Q: What does rev-vdW-DF2 give for triclinic C₁₄H₁₂N₂S₄ (space group P1̄, No. 2) (at 4 GPa)?
A: The calculated energy gap is 0.7 eV.

Task: estimate the r²SCAN result for rhombohedral Cl6 Ge2 Li1 Na1 (space group R3, No. 146).
Answer: calculated energy gap 4.2 eV

Task: estimate the MS0 result for Zr3CO (space group R-3).
Answer: calculated energy gap 0.0 eV

Q: What does HSE give for orthorhombic Br2 Cr2 O1 S1 (space group Pmmn, No. 59) (at 0.5 GPa)?
A: The calculated energy gap is 2.2 eV.